| Crystal | Symmetry | Functional | net magnetic moment μ [μB/atom] |
|---|---|---|---|
| Y3NiPt | P21/m | r2SCAN | 0.00 |
| columbite-type CaNb₂O₆ | - | HSE06 | 0.00 |